{"compound": "Langmuir–Hinshelwood reaction between Mo(NH₂)F₄* and H* giving Mo(NH₂)F₃* and HF* on Mo/N-terminated beta-Mo₂N(001)", "method": "rev-vdW-DF2", "remark": "this method missed its lab check; the barrier may be too low, as DFT didn't follow the whole path", "activation barrier from the separately adsorbed reactants [eV]": 2.11}
{"compound": "AlH₃Br* + ScBr₂* -> AlH₂Br* + ScHBr₂* on Al/Sc-terminated Al₃Sc (111)", "method": "rev-vdW-DF2", "remark": "this method missed its lab check; a lower minimum lies just before the saddle; further bonds break past the saddle; the top lies below the separated reactants or products", "activation barrier from the separately adsorbed reactants [eV]": -0.05}
{"compound": "the reaction Ni(CH2CHCH2)* + H* → Ni* + CH3CHCH2* on Si-terminated NiSi2(111)", "method": "rev-vdW-DF2", "remark": "this method missed its lab check; the saddle is only one stage's, and another may be higher; DFT didn't follow the whole path", "activation barrier from the separately adsorbed reactants [eV]": 2.05}
{"compound": "the reaction acac* + NH3* → Hacac* + NH2* on Ru(10-15)", "system": "Hacac: acetylacetone (enol), acac: acetylacetonate", "method": "r2SCAN+rVV10//rev-vdW-DF2", "remark": "the same calculation in rev-vdW-DF2 missed its lab check", "activation barrier from the separately adsorbed reactants [eV]": 0.98}
{"compound": "the reaction CH2CH* + O* → CH2C* + OH* on Mo(110)", "method": "r2SCAN+rVV10//rev-vdW-DF2", "remark": "the same calculation in rev-vdW-DF2 missed its lab check", "activation barrier from the separately adsorbed reactants [eV]": 1.56}
{"compound": "reaction HI* + O* → OH* + I* on Ni/Si-terminated NiSi(010) (axes b < a < c)", "method": "RPBE//rev-vdW-DF2", "remark": "a lower minimum lies just before the saddle", "activation barrier from the separately adsorbed reactants [eV]": 0.13}
{"compound": "fluorine-assisted abstraction NH₃* + F* → NH₂* + HF* on Ir(111) precovered with 7.8 F per nm²", "system": "cell cross-section 1.03 nm^2", "method": "RPBE//rev-vdW-DF2", "remark": "a lower path, on which other bonds change too, may exist", "activation barrier from the separately adsorbed reactants [eV]": 1.60, "energy of the transition state less that on the clean surface, both relative to the gas [eV]": -0.19}
{"compound": "reaction AlBr* + H* → Al* + HBr* on Al-terminated γ-TiAl(110)", "method": "rev-vdW-DF2", "remark": "this method missed its lab check; only an estimate, as no saddle converged", "activation barrier from the separately adsorbed reactants [eV]": 2.51}
{"compound": "reaction Rh(Me-amd)* + O* → Rh* + CH3NC(CH3)(O)NCH3* on Rh(111)", "system": "Me-amd: N,N'-dimethylacetamidinate", "method": "rev-vdW-DF2", "remark": "this method missed its lab check; the saddle is only one stage's, and another may be higher; the barrier may be too low, as DFT didn't follow the whole path; DFT didn't follow the whole path; the top lies below the separated reactants or products", "activation barrier from the separately adsorbed reactants [eV]": 0.76}
{"compound": "the reaction NH3* + I* → NH2* + HI* on Cu(111)", "method": "RPBE//rev-vdW-DF2", "remark": "only an estimate, as no saddle converged", "activation barrier from the separately adsorbed reactants [eV]": 2.18}
{"compound": "*CH₃OH + *Cl → *CH₃O + *HCl on W(110)", "method": "rev-vdW-DF2", "remark": "this method missed its lab check", "activation barrier from the separately adsorbed reactants [eV]": 1.39}
{"compound": "the reaction TaI* + H* → Ta* + HI* on Al-terminated Al3Ta(110)", "method": "rev-vdW-DF2", "remark": "this method missed its lab check; a lower minimum lies just before the saddle", "activation barrier from the separately adsorbed reactants [eV]": 2.08}
{"compound": "CoCl₂* + BH₂* → CoCl* + BH₂Cl* on Co(0001)", "method": "RPBE//rev-vdW-DF2", "remark": "the saddle is only one stage's, and another may be higher; DFT didn't follow the whole path", "activation barrier from the separately adsorbed reactants [eV]": 0.51}
{"compound": "*CH₂CHC(O)CHCCHC + *O → *CHCHC(O)CHCCHC + *OH on Ni(111)", "method": "optB88-vdW//rev-vdW-DF2", "remark": "the same calculation in rev-vdW-DF2 missed its lab check", "activation barrier from the separately adsorbed reactants [eV]": 1.59}
{"compound": "reaction MoH* + H* → Mo* + H2* on Si-terminated hexagonal MoSi2(10-11)", "method": "r2SCAN+rVV10//rev-vdW-DF2", "remark": "the same calculation in rev-vdW-DF2 missed its lab check; probably too high; only an estimate, as no saddle converged; the top lies below the separated reactants or products", "activation barrier from the separately adsorbed reactants [eV]": 0.90}
{"compound": "H* + TiBr₄* → HBr* + TiBr₃* on Si-terminated C54-structured TiSi₂(111)", "method": "r2SCAN+rVV10//rev-vdW-DF2", "remark": "the same calculation in rev-vdW-DF2 missed its lab check", "activation barrier from the separately adsorbed reactants [eV]": 1.32}